Computed values

gas-phase reaction Ru(acac)2(CO)2 + NH3 → Ru(NH2)(acac)(CO)2 + Hacac, acac: acetylacetonato
functional: CCSD(T)//PBE0-D3(BJ)
remark: not checked against measurements
enthalpy of reaction at 298 K: 141.4 kJ/mol

gas-phase reaction AlCl3 + H2S → AlCl2(SH) + HCl
functional: PBE0-D3(BJ)
remark: not checked against measurements
enthalpy of reaction at 298 K: 36.7 kJ/mol
entropy of reaction at 298 K and 1 bar: 6 J/(mol K)

gas-phase reaction SiH3F → SiH2F + H
functional: r2SCAN+rVV10//PBE0-D3(BJ)
remark: not checked against measurements
enthalpy of reaction at 298 K: 374.0 kJ/mol

gas-phase reaction Si(iPr)4 → SiH(iPr)3 + propene
functional: ωB97M(2)//PBE0-D3(BJ)
remark: not checked against measurements
enthalpy of reaction at 298 K: 104.6 kJ/mol